Q: What does r²SCAN+U give for FeVO4·H2O (P-1)?
A: The B0 is 64 GPa.

Q: What does r2SCAN meta-GGA give for Ta₃MoCr₈ intermetallic (P3m1, no. 156)?
A: The B0 is 262 GPa.

Q: What does r2SCAN meta-GGA give for Hf₄C₃As (P6₃/mmc, no. 194)?
A: The B0 is 209 GPa.

Task: estimate the r²SCAN+U result for CaFe2Sb2(PO4)6 (R-3).
Answer: B0 73 GPa

Task: estimate the r²SCAN+rVV10 result for H₂O (Cmc2₁, no. 36).
Answer: B0 15 GPa
Experiment gives H2O (ice, P63/mmc) a bulk modulus of 9 GPa (269 K).

Task: estimate the r²SCAN+rVV10 result for Ge₂SbTe₄ (C2/m, no. 12).
Answer: B0 40 GPa

Task: estimate the r2SCAN meta-GGA result for Na₂Ti₃O₇ (sodium titanium oxide) (P2₁/m, no. 11).
Answer: B0 105 GPa

Task: estimate the r²SCAN+U result for Ba₂Cu₂VF₁₂ (barium copper vanadium fluoride) (P-1, no. 2).
Answer: B0 56 GPa

Task: estimate the r2SCAN meta-GGA result for ScZrCu₂ intermetallic (Pm, no. 6).
Answer: B0 102 GPa

Q: What does r2SCAN meta-GGA give for Y₂PdCu₃Ga₄ intermetallic (P-4m2, no. 115)?
A: The B0 is 107 GPa.

Q: What does r2SCAN meta-GGA give for PrPdP (praseodymium palladium phosphide) (P6₃/mmc, no. 194)?
A: The B0 is 115 GPa.

Q: What does r²SCAN+rVV10 give for AgAuS₂ (silver gold sulfide) (C2/m, no. 12)?
A: The B0 is 48 GPa.

Task: estimate the r²SCAN+rVV10 result for NpO₂F₂ (R-3m, no. 166).
Answer: B0 44 GPa

Q: What does r2SCAN meta-GGA give for CaMg5In6 (Immm)?
A: The B0 is 44 GPa.

Task: estimate the r2SCAN meta-GGA result for Sr₄YZn₅ intermetallic (P4/mmm, no. 123).
Answer: B0 33 GPa

Q: What does r2SCAN meta-GGA give for LiSrC3O3N3 (C2/c)?
A: The B0 is 65 GPa.

Q: What does r2SCAN meta-GGA give for ZnSc₂Se₄ (zinc scandium selenide) (Fd-3m, no. 227)?
A: The B0 is 68 GPa.

Task: estimate the r2SCAN meta-GGA result for Ta₃Mo₂Fe intermetallic (P4/mmm, no. 123).
Answer: B0 225 GPa

Task: estimate the r²SCAN+rVV10 result for Cd₄TeSe₂S (I-42m, no. 121).
Answer: B0 53 GPa

Task: estimate the r²SCAN+rVV10 result for C₈H₈Br₄ (P2₁/c, no. 14).
Answer: B0 13 GPa

Q: What does r2SCAN meta-GGA give for Ti₃Ni₂Pd₂As₄ (titanium nickel palladium arsenide) (Pm, no. 6)?
A: The B0 is 145 GPa.

Q: What does r²SCAN+rVV10 give for LaIrSb₂ (lanthanum iridium antimonide) (Cmmm, no. 65)?
A: The B0 is 96 GPa.

Task: estimate the r2SCAN meta-GGA result for Ca3Pd2P4 (C2/m).
Answer: B0 85 GPa

Q: What does r2SCAN meta-GGA give for Sr₂Pt₄CuGe₃ (strontium platinum copper germanide) (P-4m2, no. 115)?
A: The B0 is 114 GPa.

Q: What does r2SCAN meta-GGA give for BaGe₂P₂ (P4₂mc, no. 105)?
A: The B0 is 54 GPa.

Q: What does r2SCAN meta-GGA give for Y₅ScSe₆ (yttrium scandium selenide) (C2/m, no. 12)?
A: The B0 is 84 GPa.

Q: What does r2SCAN meta-GGA give for Ba2In6Sn (P-3m1)?
A: The B0 is 38 GPa.

Task: estimate the r2SCAN meta-GGA result for Ni₂Sn intermetallic (P6₃/mmc, no. 194).
Answer: B0 166 GPa

Q: What does r2SCAN meta-GGA give for FeCo₃Ga₂ intermetallic (P-3m1, no. 164)?
A: The B0 is 188 GPa.

Task: estimate the r2SCAN meta-GGA result for HfZrTa₂Sn₂ intermetallic (I4mm, no. 107).
Answer: B0 140 GPa

Q: What does r²SCAN+U give for Ag3MnO4 (C2/c)?
A: The B0 is 75 GPa.

Q: What does r2SCAN meta-GGA give for SrPd₃Al₂ intermetallic (P6/mmm, no. 191)?
A: The B0 is 108 GPa.